compound & symmetry & case & method & remark & result & measured \\
\hline
(10-10) PbHfS3 surface & R3c, No. 161 & - & r2SCAN+rVV10 & - & surface energy 0.7 J/m2 & - \\
Cs2Ag3 & P-3m1, No. 164 & - & GGA-PBEsol & - & energy of formation 0.0 eV/atom & - \\
beta-LuBO3 & - & - & r2SCAN, of the electrons alone, at long wavelengths & - & birefringence 0.079; refractive index 1.806 & - \\
Nb3V5O20 & P1, No. 1 & - & r2SCAN+U & without LO-TO splitting & top optical phonon 1030 cm-1 & - \\
Ba6O5 & P4/mmm, No. 123 & - & r2SCAN+rVV10 & - & energy of formation -2.5 eV/atom & - \\
(110) BaIr2Be2 surface & Fddd, No. 70 & - & r2SCAN meta-GGA & - & work function 3.5 eV & - \\
wolframite-type GaTaO4 & - & - & r2SCAN meta-GGA & - & volume 11 Å³/atom & - \\
CdAs2Cl2 & R-3m, No. 166 & - & r2SCAN+D4 & - & volume 26 Å³/atom & - \\
Hf2AlSi2 & Immm & - & the Boltzmann equation for a metal (on r2SCAN's electron-phonon coupling, with PBEsol's spin-orbit correction) & - & mean free path of electrons at 300 K in r2SCAN, with any correction for spin-orbit coupling 7.6 nm; phonon-limited resistivity at 300 K in r2SCAN, with any correction for spin-orbit coupling 24.56 μΩ cm; resistivity at 300 K of a square wire 8 nm wide in r2SCAN, with any correction for spin-orbit coupling 34.0 μΩ cm; Drude lifetime of the electrons at 300 K in r2SCAN, with any correction for spin-orbit coupling 11.3 fs; ratio of the highest to the lowest resistivity by direction 1.83; phonon-limited resistivity at 300 K along the best direction 19.38 μΩ cm & - \\
ZnBeS2 & I-42d & - & r2SCAN+rVV10 & - & net moment 0.0 μB/atom & - \\
K2NaTlZn6O8 & P2_1, No. 4 & - & r2SCAN meta-GGA & - & net moment 0.0 μB/atom & - \\
TlFeO3 & Pnma, No. 62 & double counting: following, bands: pbesol, kelvin: 600, wavelength: 633 & PBEsol+DMFT at 600 K with no U on the anions, paramagnetic, from the conductivity under 0.5 eV & as a metal, which may be false & plasma energy of the conductivity under 0.5 eV by DMFT 1.64 eV & - \\
Ba3Bi4O12 & Pmm2, No. 25 & - & r2SCAN meta-GGA & - & bulk modulus 119 GPa & - \\
Ti3Pt2AuO & Fd-3m, No. 227 & start: r²SCAN & G0W0 from r2SCAN & - & lifetime of electrons at 2 eV by G0W0 2.3 fs; inelastic mean free path of electrons at 2 eV by G0W0 0.2 nm; lifetime of holes at 2 eV by G0W0 7.4 fs; inelastic mean free path of holes at 2 eV by G0W0 1.1 nm; inelastic mean free path of electrons at 5 eV by G0W0 0.3 nm & - \\
orthorhombic CaMoO3 & - & - & r2SCAN+U & - & energy of formation -2.6 eV/atom & formation enthalpy = -299.4 kcal/mol, or -2.597 eV/atom (298 K) \\
CaZn3Sb8O16 & P2, No. 3 & - & r2SCAN+rVV10 & - & shear modulus 23 GPa; Young's modulus 58 GPa & - \\
MnFeCo2 & Fm-3m, No. 225 & - & r2SCAN meta-GGA & - & volume 11 Å³/atom & - \\
zircon-type YAsO4 & I4_1/amd, No. 141 & temperature: 300 & Boltzmann equation in r2SCAN & - & mean lattice thermal conductivity at 300 K by the Boltzmann equation in r2SCAN 13.38 W/(m K); lattice thermal conductivity in its worst direction at 300 K by the Boltzmann equation in r2SCAN 11.08 W/(m K); ratio of the best direction's lattice thermal conductivity to the worst's at 300 K by the Boltzmann equation in r2SCAN 1.62; mean width of the phonons, as a share of their frequency, at 300 K by the Boltzmann equation in r2SCAN 1.22 %; share of the lattice thermal conductivity that is tunnelling between modes at 300 K by the Boltzmann equation in r2SCAN 3.31 % & - \\
ordered Ge0.8Si0.2Te & R3m, No. 160 & - & HSE06 hybrid DFT & - & calculated least direct gap 0.84 eV & - \\
YV(BO3)2 & R-3, No. 148 & - & r2SCAN meta-GGA & the magnetic order is undecided & largest atomic moment 1.57 μB; magnetisation 0.23 T; lead of parallel spins over the best other order 1 meV per magnetic atom & - \\
Sc2FeC2 & I4/mmm, No. 139 & - & r2SCAN meta-GGA & - & density 4.22 g/cm³; energy above competing phases 122 meV/atom; cohesive energy 5.95 eV/atom; states at Fermi level 0.43 per eV per atom & - \\
Sr3IrO6 & P2_1/c, No. 14 & - & r2SCAN meta-GGA & - & net moment 0.0 μB/atom & - \\
(110) AgHg3 surface & Pm-3m, No. 221 & - & r2SCAN meta-GGA & - & surface energy 0.2 J/m2 & - \\
Na3AgTe2 & Ibam, No. 72 & - & r2SCAN+rVV10 & - & volume 29 Å³/atom & - \\